Calculated properties

formula; system; theory; net spin on the atom (in its Voronoi cell) [electrons]
Si; Cr_i, charge +1, spin 5/2, about Td symmetry, nucleus: Si with 4 Si at 2.35 to 2.36 Å, 5.95 Å from the atom with the most spin, mean of 12 alike; DD-PBE0 on HSE06 geometries; 0.007